Q: What does TM give for gold at the magnesium position in monoclinic Mg2Sn2P3As in C2, No. 5 (1 out of 12) (remark: doubtful: it includes the strain energy of another functional's geometry)?
A: The ΔE_sub is 2.21 eV.

Task: estimate the PET-OMAD-S (machine-learned potential) result for aluminum at the tin position (next to 6 Se) in monoclinic Sn2Ge3SSe4 in Cm, No. 8 (1 out of 6).
Answer: ΔE_sub -0.19 eV

Task: estimate the r2SCAN+rVV10+SOC result for gallium at the tin position (site 3 of 3) in orthorhombic Pb5Sn3S4Se4 in Pmm2, No. 25 (1 out of 6) (remark: doubtful: it includes the strain energy of another functional's geometry).
Answer: ΔE_sub 0.47 eV

Q: What does AM05 give for beryllium at the nickel position (14-fold site) in rhombohedral Ti3Ni4 in R-3, No. 148 (1 out of 16) (remark: doubtful: it includes the strain energy of another functional's geometry)?
A: The ΔE_sub is 0.55 eV.

Q: What does DFT-r2SCAN give for zirconium at the hafnium position in cubic Hf2FeIr in Fm-3m, No. 225 (1 out of 16)?
A: The ΔE_sub is 0.26 eV.

Q: What does BEEF-vdW give for Sn substituting for Al (site 1 of 3) in Y2IrPt3Al4 in P-4m2 (1 in 16) (remark: doubtful: it includes the strain energy of another functional's geometry)?
A: The ΔE_sub is 0.96 eV.

Q: What does DFT-HSE06 give for cadmium at the indium position (site 3 of 3) in tetragonal In5Al2As7 in I-4m2, No. 119 (1 out of 10) (remark: doubtful: it includes the strain energy of another functional's geometry)?
A: The ΔE_sub is 1.27 eV.

Q: What does DFT-r2SCAN give for Bi substituting for Sn in Pd2CuSn in P4/mmm (1 in 8) (remark: doubtful)?
A: The ΔE_sub is 1.32 eV.

Q: What does DFT-r2SCAN give for fluorine at the oxygen position in PbFCl-type EuOCl in P4/nmm, No. 129 (1 out of 8)?
A: The ΔE_sub is -2.64 eV.

Task: estimate the DFT-PBEsol result for nickel at the platinum position in Cr3Si-type Mo3Pt (1 out of 8).
Answer: ΔE_sub 0.55 eV

Task: estimate the r2SCAN+rVV10 result for Pd substituting for Al in AlN in Fm-3m (1 in 27).
Answer: ΔE_sub 6.61 eV

Q: What does DFT-HSE06 give for chromium at the zinc position (4-fold site) in hexagonal Zn2Mo3O8 in P63mc, No. 186 (1 out of 4) (remark: doubtful: it includes the strain energy of another functional's geometry)?
A: The ΔE_sub is 0.44 eV.

Task: estimate the PET-OMAD-S (machine-learned potential) result for lead at the bismuth position in tetragonal In4BiTe2 in I41/amd, No. 141 (1 out of 4).
Answer: ΔE_sub 0.09 eV

Q: What does SevenNet-0 (machine-learned potential) give for phosphorus at the oxygen position (next to 2 Cu) in orthorhombic Ca2CuO3 in Immm, No. 71 (1 out of 15)?
A: The ΔE_sub is 4.81 eV.

Task: estimate the r2SCAN+SOC result for lead at the antimony position in hexagonal Y5Sb3 in P63/mcm, No. 193 (1 out of 12) (remark: doubtful: it includes the strain energy of another functional's geometry).
Answer: ΔE_sub 0.93 eV

Q: What does DFT-HSE06 give for zirconium at the cadmium position in stannite-type Cu2CdSnTe4 (1 out of 4) (remark: doubtful: it includes the strain energy of another functional's geometry)?
A: The ΔE_sub is 0.28 eV.

Q: What does r2SCAN+D3(BJ)-ATM give for B substituting for C in Ge5Si2C in Cmm2 (1 in 4)?
A: The ΔE_sub is -1.26 eV.

Q: What does GAM give for cobalt at the germanium position in tetragonal Zr3GeO8 in I-42m, No. 121 (1 out of 4) (remark: doubtful: it includes the strain energy of another functional's geometry)?
A: The ΔE_sub is 4.18 eV.

Q: What does DFT-r2SCAN give for silicon at the aluminum position (next to 8 Al and 4 Rh) in hexagonal Rh2Al5 in P63/mmc, No. 194 (1 out of 20)?
A: The ΔE_sub is 0.89 eV.

Task: estimate the BEEF-vdW result for hafnium at the molybdenum position (next to 4 Mo and 4 Nb) in orthorhombic TaNb2Mo3 in Cmmm, No. 65 (1 out of 12) (remark: doubtful: it includes the strain energy of another functional's geometry).
Answer: ΔE_sub 0.40 eV

Q: What does r2SCAN+SOC give for gallium at the indium position (site 4 of 4) in trigonal In4Au3SnBi in P3m1, No. 156 (1 out of 16) (remark: doubtful: it includes the strain energy of another functional's geometry)?
A: The ΔE_sub is 0.31 eV.

Q: What does DFT-r2SCAN give for tantalum at the vanadium position in triclinic VMo2S4 in P-1, No. 2 (1 out of 4) (remark: doubtful: it includes the strain energy of another functional's geometry)?
A: The ΔE_sub is 1.01 eV.

Q: What does PET-OMAD-S (machine-learned potential) give for Cd substituting for Ag (site 2 of 4) in Ag9Ga2Sn in P4/mmm (1 in 18) (remark: doubtful: it relaxed to a cell whose proportions differ from the given one's by over 8%)?
A: The ΔE_sub is 0.01 eV.

Task: estimate the rVV10 result for arsenic at the tellurium position (site 2 of 4) in monoclinic WMoS2Te2 in Pm, No. 6 (1 out of 8).
Answer: ΔE_sub 0.57 eV

Q: What does SOGGA give for selenium at the phosphorus position in tetragonal InGa2AlP4 in I-4, No. 82 (1 out of 16)?
A: The ΔE_sub is 0.54 eV.

Q: What does MACE-MPA-0 (machine-learned potential) give for mercury at the indium position in hexagonal MgHf4InC2 in P-6m2, No. 187 (1 out of 4)?
A: The ΔE_sub is 0.28 eV.

Q: What does optB88-vdW give for iodine at the selenium position in tetragonal MgAl2Se4 in I-4, No. 82 (1 out of 20) (remark: doubtful: it includes the strain energy of another functional's geometry)?
A: The ΔE_sub is 2.13 eV.

Q: What does DFT-r2SCAN give for aluminum at the zinc position in hexagonal YRh2Zn3 in P6/mmm, No. 191 (1 out of 18)?
A: The ΔE_sub is -0.74 eV.

Task: estimate the DFT-PBEsol result for vanadium at the titanium position in tetragonal TiIr2Ga in P4/mmm, No. 123 (1 out of 8).
Answer: ΔE_sub 1.60 eV

Task: estimate the DFT-HSE06 result for tantalum at the chromium position in A15 Cr3Ir (1 out of 24).
Answer: ΔE_sub -1.71 eV

Q: What does DFT-r2SCAN give for sulfur at the nitrogen position in orthorhombic GaAlNP in Pmc21, No. 26 (1 out of 8) (remark: doubtful)?
A: The ΔE_sub is 0.55 eV.

Task: estimate the PET-OMat-S (machine-learned potential) result for cobalt at the rhodium position in cubic IrRh3 in Pm-3m, No. 221 (1 out of 24).
Answer: ΔE_sub 0.25 eV